Calculated properties

[r²SCAN+rVV10] HgGeF5 in P-1: electrons per atom (filled shells, Hg 5d) = 9.9, band centre from the valence band top (filled shells, Hg 5d) = -4.43 eV, electrons per atom (filled shells, Ge 4s) = 0.5, band centre from the valence band top (filled shells, Ge 4s) = -8.96 eV, electrons per atom (filled shells, Ge 4p) = 0.7, band centre from the valence band top (filled shells, Ge 4p) = -5.96 eV
[r²SCAN] RhPt₃Sb₄ in P2/m, no. 10: electrons per atom (filled shells, Sb 5p) = 3.2, band centre from the Fermi level (filled shells, Sb 5p) = -4.25 eV
[r²SCAN+U] Ba2CaFeV2F14 in C2/c: electrons per atom (filled shells, F 2p) = 5.7, band centre from the valence band top (filled shells, F 2p) = -5.11 eV
[r²SCAN] CrRh12Zn3 in P4/mmm: electrons per atom (filled shells, Cr 3d) = 4.9, band centre from the Fermi level (filled shells, Cr 3d) = -2.38 eV, electrons per atom (filled shells, Rh 4d) = 8.3, band centre from the Fermi level (filled shells, Rh 4d) = -2.69 eV, electrons per atom (filled shells, Zn 3d) = 10, band centre from the Fermi level (filled shells, Zn 3d) = -7.10 eV